Simulation summary

RuSrSi3 in I4mm by r2SCAN meta-GGA → density 4.995 g/cm³, avg. NN distance rNN 2.543 Å, a 4.227 Å, unit-cell edge length c 10.16 Å, mean first-shell distance at the Si site 2.492 Å
PbZrO3 (PZO) in R-3 by r2SCAN meta-GGA → density 6.586 g/cm³, avg. NN distance rNN 2.132 Å, a 5.549 Å; vs measured: PbZrO3 (Pbam): density = 8.3 g/cm³
NaYSTe in R3m by r2SCAN meta-GGA → density 4.058 g/cm³, avg. NN distance rNN 2.946 Å, a 4.143 Å, unit-cell edge length c 22.42 Å, ⟨dNN⟩ (Na site, 7-fold coordination) 3.216 Å
LuScO2BrCl in Pmm2 by r2SCAN+D3(BJ) → density 4.979 g/cm³, avg. NN distance rNN 2.294 Å, a 3.589 Å, unit-cell edge length b 4.012 Å, unit-cell edge length c 8.506 Å, ⟨dNN⟩ (O site, 4-fold coordination) 2.159 Å
AgK2LiO2 in I4/mmm by r2SCAN meta-GGA → density 3.188 g/cm³, avg. NN distance rNN 2.143 Å, a 5.578 Å, unit-cell edge length c 7.534 Å, ⟨dNN⟩ (Li site, 2-fold coordination) 1.755 Å
NbSnK2O6 in Fm-3m by r2SCAN meta-GGA → density 4.841 g/cm³, avg. NN distance rNN 2.166 Å, a 8.089 Å
Mo2SSe3 in C2/m by r2SCAN+rVV10 → density 6.391 g/cm³, avg. NN distance rNN 2.490 Å, a 14.04 Å, unit-cell edge length b 3.273 Å, unit-cell edge length c 11.34 Å, lattice angle β of the conventional cell 113.2 deg
MgMo4AlC2 in P-6m2 by r2SCAN meta-GGA → density 6.918 g/cm³, avg. NN distance rNN 2.297 Å, a 3.037 Å, unit-cell edge length c 13.79 Å, ⟨dNN⟩ (Mo site, 3-fold coordination) 2.109 Å
SnRu2Ba in R-3m by r2SCAN meta-GGA → density 7.108 g/cm³, avg. NN distance rNN 2.768 Å, a 4.608 Å, unit-cell edge length c 17.46 Å, ⟨dNN⟩ (Ru site, 6-fold coordination) 2.673 Å
SnAg2BeSe4 in I-4 by r2SCAN meta-GGA → density 5.584 g/cm³, avg. NN distance rNN 2.387 Å, a 5.992 Å, unit-cell edge length c 10.92 Å, ⟨dNN⟩ (Be site, 4-fold coordination) 2.244 Å
PtRh2Ti3 in P4/mmm by r2SCAN meta-GGA → density 10.08 g/cm³, avg. NN distance rNN 2.690 Å, a 2.901 Å, unit-cell edge length c 10.65 Å, ⟨dNN⟩ (Ti site, 8-fold coordination) 2.714 Å
AlGa2In3As6 in P3m1 by r2SCAN meta-GGA → density 5.191 g/cm³, avg. NN distance rNN 2.524 Å, a 4.150 Å, unit-cell edge length c 20.60 Å, ⟨dNN⟩ (As site, 4-fold coordination) 2.554 Å
PdZr2Si2 in Immm by r2SCAN meta-GGA → density 6.746 g/cm³, avg. NN distance rNN 2.557 Å, a 3.808 Å, unit-cell edge length b 5.406 Å, unit-cell edge length c 8.250 Å, ⟨dNN⟩ (Pd site, 4-fold coordination) 2.435 Å
AuLiBa2As2 in P-6m2 by r2SCAN meta-GGA → density 6.350 g/cm³, avg. NN distance rNN 2.924 Å, a 4.590 Å, unit-cell edge length c 9.008 Å, ⟨dNN⟩ (Li site, 3-fold coordination) 2.650 Å
Zn4SrSi3 in P4/mmm by r2SCAN meta-GGA → density 4.976 g/cm³, avg. NN distance rNN 2.590 Å, a 4.330 Å, unit-cell edge length c 7.714 Å, ⟨dNN⟩ (Sr site, 16-fold coordination) 3.294 Å
MnMoV2 in P4/mmm by DFT (PBEsol) → density 8.201 g/cm³, avg. NN distance rNN 2.533 Å, average distance between Mn and its 8 nearest neighbours 2.513 Å